First-principles data

rVV10 run on C₈H₁₈N₂O₄ in C2/m, pressurized to 1 GPa (remark: without LO-TO splitting) finished: top zone-centre optical mode = 3060 cm^-1
SCAN+rVV10 run on FeNiTi2O6 in R3 finished: formation enthalpy = -2.6 eV per atom
DFT-r2SCAN run on Zn₂HfGeO₆ in R3 finished: crystallographic density Dx = 7.464 g/cc, ⟨dNN⟩ = 1.930 Å, cell length a = 5.152 Å, cell length c = 27.75 Å, mean bond length between the Ge site and its 6 nearest neighbours = 1.926 Å
PBEsol+DMFT run on Ti₈Co₇Ir in I4/mmm, pressurized to 16 GPa finished: largest screened d-shell local moment in the paramagnetic phase = 0.576 μB, max. d-shell μ_inst = 1.617 μB, quasiparticle mass enhancement 1/Z = 1.590